Formula & Symmetry & System & Theory & Electron affinity [eV] \\
\hline
orthorhombic Mg$_3$Nb$_2$O$_8$ & Cmce & (010) slab, O termination above MgNb, from the bulk band edges & hybrid DFT (HSE06) & 3.5 \\
tetragonal BeCdO$_2$ & I$\bar{4}$2d & (102) slab, O termination above Cd$_2$Be$_2$O$_2$, from the bulk band edges & DFT (r2SCAN) & 4.4 \\
triclinic C₁₀H₁₅CaNO₉P₂ & P1̄, no. 2 & (010) slab, outermost layer 2 H (out of 3 H), subsurface O, H, H (out of 3 H), H₂O₂, H, C₂H and C₄HO₄, from the bulk band edges & hybrid DFT (HSE06) & 2.2 \\
GaAlP2 & I-42d & (110) surface, ending in GaAlP2 over GaAlP2, from the bulk band edges & hybrid DFT (HSE06) & 3.7 \\
La2Cu2O5 & Pbam & (110) surface, ending in half a plane of O over La, from the bulk band edges & hybrid DFT (HSE06) & 1.5 \\
Ba2BiO4 & P1 & (001) surface, ending in O over O, 2 Ba and O, from the bulk band edges & DFT (r2SCAN) & 2.2 \\
Sr2Sb2O7 & Imma & (110) surface, ending in half a plane of O over O and 2 O, from the bulk band edges & DFT (r2SCAN) & 4.3 \\
kesterite BeCu$_2$Se$_4$Sn & - & (103) slab, half a layer of Sn termination above Se, from the bulk band edges & hybrid DFT (HSE06) & 4.3 \\
trigonal K$_2$Mg$_2$O$_7$Si$_2$ & P$\bar{3}$1m & (0001) slab, half a layer of K$_2$O termination above Si, from the bulk band edges & DFT (r2SCAN) & -1.3 \\
trigonal F$_6$IrK$_2$ & P$\bar{3}$m1 & (10$\bar{1}$0) slab, KF termination above 2 F, from the bulk band edges & hybrid DFT (HSE06) & 4.1 \\
orthorhombic GeSe$_2$ & Fdd2 & (100) slab, half a layer of Ge termination above Se, from the bulk band edges & hybrid DFT (HSE06) & 4.1 \\
cubic AlFeRhTi & F$\bar{4}$3m & (100) slab, half a layer of FeRh termination above TiAl, from the bulk band edges & hybrid DFT (HSE06) & 2.5 \\